r²SCAN run on Zr4NbRu5 (space group P4/mmm) finished: states at the Fermi level = 0.40 per eV per atom
r²SCAN shifted to the HSE06 gap run on SrPuRuO6 (space group P-31c) finished: calculated onset above band gap = 0.26 eV, onset of direct absorption at 10 per μm = 2.68 eV, direct absorption at 589 nm = 0.00 per μm, efficiency of an ideal solar cell 0.5 μm thick by direct absorption = 11.2 %